First-principles data

r²SCAN gives Si-Sn co-doped m-ZrO2 (P21/c), 3.12 cat% Si and 3.12 cat% Sn (stress-free, one quasi-random Zr30SiSnO64 cell) (remark: not checked against measurements) a shortest edge of the pseudocubic cell of 5.171 Å, a middle edge of the pseudocubic cell of 5.176 Å and a longest edge of the pseudocubic cell of 5.371 Å.
HSE06 predicts that H_i near the m-ZrO2(001)/a-SiO2 interface (0.4 Å into the amorphous SiO2 from interface 1, bonded to 1 O at charge +1, bonded to 2 Zr at charge -1, Fermi level at the VBM of monoclinic ZrO2, against H2 molecules) (remark: one site in one model; not checked against measurements) has a formation energy (charge +1) of -3.76 eV.
rev-vdW-DF2 predicts that subsurface interstitial O under the Co/Si-terminated CoSi(100) surface (the most weakly bound atom of an adsorbed layer of 5.1 O atoms/nm² (4 per cell), with the others left on the surface, most stable site up to 2.15 Å deep) has a largest displacement of a host atom (in the cell, from all its O atoms together) of 1.08 Å and a strain energy of the host lattice (in the cell, from all its O atoms together) of 2.77 eV.
r²SCAN predicts that a freestanding (101) thin film (t = 1.32 nm) of Pt2Si (#139) (12 atomic layers, both faces Pt-terminated and cut 0.82 Å above the next Si layer) (remark: this method missed its lab check on elements' work functions) has a work function of 4.92 eV.
r²SCAN gives the (B_Si–Cu_i) defect complex in alpha-quartz SiO2 (net spin 1 μB at charge +1 and 0 μB at charge 0) (remark: this method missed its lab check) a transition level above valence band (+1/0) of 1.92 eV and a transition level below conduction band (+1/0) of 4.69 eV.
HSE06 ΔSCF on r2SCAN+rVV10 geometries gives an In atom (in C4H12InN2; bonded to 2 N, and to 2 O of the surface) of the adsorbed product of the step O-H* + In(NMe2)3 → O-In(NMe2)2* + HNMe2 on hydroxylated wurtzite ZnO(0001) surface with 5.6 OH per nm² in bridge sites (coverage 0.92 per nm²) (remark: not checked against measurements; the slab has an unscreened polarization field; the product may have lower forms) a core-level In 3d5/2 binding-energy shift (relative to In bonded to 3 N in gaseous In(NMe2)3) of -3.25 eV.
r2SCAN+rVV10 predicts that the reaction Ge-Se + NH3 → Ge-NH2 + H-Se of one molecule with one Ge-Se bond in GeSe2 in non-crystalline form (at one 2.4 Å bond picked for a low product, with the attacked Ge bonded to 4 Se, and the leaving Se to 1 Se and 1 Ge at an angle of 108° to the bond) (remark: this method missed its lab check on reaction energies; a learned potential made the glass) has a free energy of reaction (each gas at 1 bar, 25 °C) of 0.40 eV, a free energy of reaction (each gas at 1 bar, 400 °C) of 0.94 eV and a free energy of reaction (each gas at 1 bar, 900 °C) of 1.61 eV.
RPBE//rev-vdW-DF2 predicts that CH3OH on O-precovered Rh(111) (11.9 O/nm²) (1.01 nm² cell) (remark: the same calculation in rev-vdW-DF2 missed its lab check on clean surfaces) has an adsorption energy (negative if bound) of -0.11 eV and a change in adsorption energy from the clean surface (positive if weaker) of -0.08 eV.
r²SCAN predicts that an O vacancy near the interface of nitrided SiO2 on 4H-SiC(11-20) (2.6 Å into the amorphous SiO2 from interface 1, at a site bonded to 2 Si) (remark: one site in one model; its rebonding leaves an atom further out short of a bond; not converged with the cell's size; a charge may be bound only by the small cell; the same calculation in HSE06 missed its lab check) has an effective correlation energy U (charge +1) of -2.14 eV.
HSE06 predicts that the (Cd_Ga–Mg_Ga) defect complex in GaN (charge -1, spin 1/2, about Cs symmetry, nucleus: Ga with 4 N at 1.92 to 1.97 Å, 4.43 Å from the atom with the most spin, mean of 2 alike) (remark: the isotropic part lacks core polarization) has a principal ⁶⁹Ga hyperfine value (smallest in size) of -6.98 MHz, a principal ⁶⁹Ga hyperfine value (middle in size) of -9.68 MHz and a principal ⁶⁹Ga hyperfine value (largest in size) of -10.0 MHz.
HSE06 (relaxed in HSE06) gives a substitutional chlorine impurity (Cl_O) in an amorphous oxide of In and Zn in the atomic ratio 1:2 (at an O site originally bonded to Zn at 1.96 Å, Zn at 2.03 Å, In at 2.06 Å, In at 2.46 Å) (remark: a learned potential made the glass; not checked against measurements; one site in one model; one of its charges may have a lower form; the ion has left its site, so it's more like an interstitial near a neutral vacancy; includes a lasting rearrangement of the glass) a transition level below conduction band (+1/-1) of -0.53 eV.
HISS predicts that Si on Ga's site with added H near the interface of Si3N4 on the polar faces of Al0.25Ga0.75N (3.2 Å into the Al0.25Ga0.75N from interface 1, the metal face, (0001), of Al0.25Ga0.75N against Si3N4) (remark: one site in one model; not checked against measurements) has a binding energy (positive if bound) relative to a free H atom (Fermi level at the CBM of Al0.25Ga0.75N) of 1.41 eV.
r2SCAN with half a core hole predicts that an O atom (of a hydroxyl; neighbours Zn at 2.06 Å (which has 4 O), In at 2.11 Å (5 O), Zn at 2.26 Å (5 O); H at 0.978 Å; 0.98 Å from the defect) at interstitial H (charge +1; as a hydroxyl; nearest metals Zn at 2.2 Å, Ga at 2.4 Å, Zn at 2.6 Å, Zn at 2.7 Å and In at 2.7 Å) in amorphous InGaZnO4 (cooled at 270 K/ps) (1 eV broadening, energy scale calibrated to ZnO's measured peak) (remark: such values missed their lab check; a learned potential made the glass) has an onset of the O K-edge absorption (where the cross-section reaches 0.25 Mb) of 532.92 eV, a centroid of the O K-edge absorption (over 528 to 548 eV) of 540.00 eV, a peak energy of the O K-edge absorption (1st of 3 peaks) of 536.6 eV, a peak energy of the O K-edge absorption (2nd of 3 peaks) of 538.8 eV and a peak energy of the O K-edge absorption (3rd of 3 peaks) of 542.0 eV.
r²SCAN predicts that an O atom (bonded to 1 In, 1 Ga and 1 Zn; 3.43 Å from the defect) at an O vacancy (charge 0; the missing O was bonded to 1 In, 1 Ga and 2 Zn; nearest metals In at 1.6 Å, Ga at 1.9 Å, Zn at 2.1 Å, Zn at 2.1 Å and Zn at 3.5 Å) in a-InGaZnO (In:Ga:Zn = 1:3:6) (remark: such values missed their lab check; a learned potential made the glass) has a quadrupole coupling C_Q of ¹⁷O of 3.20 MHz and a field-gradient asymmetry η of 0.62.
rev-vdW-DF2 gives the band of the antisymmetric C-H stretch of CH3 bonded to Si (the lower in wavenumber of 2 such; one mode per cell) at the reacting site after the step SiMe3(NMe2) → SiMe3* + NMe2* on adsorbate-free β-Si3N4(0001) surface (1.5 nm² cell) (remark: the product may have lower forms) a mean length of the stretching bonds of 1.104 Å.
PBEsol predicts that the band of the Hf-Cl stretch of Cl bonded to Hf (mixed with the motion of the slab's own bonds; 2 modes per cell) at the reacting site after the step HfCl4 → HfCl3* + Cl* on bare (0001) surface of α-Al2O3 (1.4 nm² cell) (remark: such values missed their lab check in r2SCAN+rVV10; other bonds also changed, which the equation doesn't show; the product may have lower forms; less sure, as it couples to atoms that were held) has a harmonic wavenumber (intensity-weighted mean) of 381 cm-1.
LDA predicts that a two-dimensional GeTe monolayer with the SnS-type lattice (uniform polarization reversal at fixed lattice) (remark: not checked against measurements) has a switching barrier of 5.90 meV per 4-atom cell.
r²SCAN predicts that a Zn atom (bonded to 4 O; 3.48 Å from the defect) at an O vacancy (charge +2; the missing O was bonded to 2 Ga and 2 Zn; nearest metals Zn at 2.1 Å, Ga at 2.2 Å, Ga at 2.5 Å, Zn at 2.6 Å and Zn at 3.1 Å) in non-crystalline Ga-Zn oxide of metal composition Ga:Zn = 1:2 (remark: such values missed their lab check; a learned potential made the glass; includes a lasting rearrangement of the glass) has a quadrupole coupling C_Q of ⁶⁷Zn of 32.1 MHz and a field-gradient asymmetry η of 0.41.
r²SCAN gives an extra Y atom in H-free amorphous silicon oxycarbide with 9% C (charge +1, mean over cells' lowest sites) (remark: this method missed its lab check; the glass is a bond-switching model) a distance from Y to its nearest atom of 2.12 Å.
r2SCAN+rVV10 gives the reaction Ba* + NH3(g) → Ba(NH3)* at a top Ba atom (originally bonded to 7 F) on BaF2(111) surface (1.48 nm² cell) (remark: not checked against measurements) a reaction energy of the ligand's uptake of -0.46 eV.
G0W0@ωB97X-D3(BJ)//ωB97X-D3(BJ) gives gaseous ScMe3 (name: trimethylscandium) (remark: not checked against measurements) a binding energy of occupied level 7 (counted from the highest, with levels of like energy grouped) of 39.3 eV.
DD-RSH-CAM predicts that Co on Ti's site in tetragonal BaTiO3 (P4mm) (remark: the perfect host is probably unstable at 0 K; a further charge may be stable; this method missed its lab check) has a highest stable charge of 2 e.
PBEsol gives O diffusion along the coincidence interface of Ru(0001) with TiN(001) (matched at 16:11 surface cells, rotated by 4.3°, TiN strained by 3.1% and -0.2%) (remark: the same calculation in r2SCAN missed its lab check; an idealized interface) an energy of the substitutional O above the most stable state of O there of 0.00 eV and an energy of the interstitial O above the most stable state of O there of 0.30 eV.
r2SCAN+rVV10 on rev-vdW-DF2 geometries gives an ordered monolayer of the carboxylic acid C9H18O2 (R-COOH → RCOO* + ½ H2, R = octyl) on clean (110) facet of NiAl (remark: this kind of calculation missed its lab check) a packing density with the lowest energy per molecule (out of 3.46 and 4.33) of 4.33 molecules/nm².